Calculated properties

With PBEsol, we obtain for Ca₃Ga₃Rh₂ [Pnma] a bulk resistivity at room temperature of 130.0 micro-ohm cm. Calculations on BMg₂Pt₅ [I4mm] with r2SCAN yield a bulk resistivity at room temperature of 14.0 micro-ohm cm. Calculations on Co₃Cu₂Ho [P6/mmm] with PBEsol yield a bulk resistivity at room temperature of 31.0 micro-ohm cm. Calculations on Co2Al2Si [P-3m1] with r2SCAN yield a bulk resistivity at room temperature of 12.0 micro-ohm cm. Calculations on PdSnTm [P-62m] with r2SCAN yield a bulk resistivity at room temperature of 38.0 micro-ohm cm. Calculations on MoVW [I4mm] with PBEsol + SOC yield a bulk resistivity at room temperature of 4.2 micro-ohm cm. With r2SCAN, we obtain for 4H-Cu [P63/mmc] a bulk resistivity at room temperature of 2.0 micro-ohm cm. Measurements on Cu (fcc, Fm-3m) find a resistivity of 1.7 μΩ cm (293 K). With PBEsol, we obtain for TiNiSi-type CoGeMn a bulk resistivity at room temperature of 34.0 micro-ohm cm. Calculations on RhSmSn [P-62m] with r2SCAN yield a bulk resistivity at room temperature of 75.0 micro-ohm cm. Calculations on SmZn₅ [P6/mmm] with r2SCAN yield a bulk resistivity at room temperature of 23.0 micro-ohm cm. With r2SCAN, we obtain for La2CuSb4 [P-4m2] a bulk resistivity at room temperature of 27.0 micro-ohm cm. With r2SCAN, we obtain for DyMgSn [I4/mmm] a bulk resistivity at room temperature of 25.0 micro-ohm cm. With r2SCAN, we obtain for AgCu₃ [P4/mmm] a bulk resistivity at room temperature of 2.4 micro-ohm cm. Calculations on BNi₄Tb [P6/mmm] with r2SCAN yield a bulk resistivity at room temperature of 18.0 micro-ohm cm. With PBEsol, we obtain for AlCo₂Gd₂ [Immm] a bulk resistivity at room temperature of 67.0 micro-ohm cm. Calculations on B2 RhY with r2SCAN yield a bulk resistivity at room temperature of 5.9 micro-ohm cm.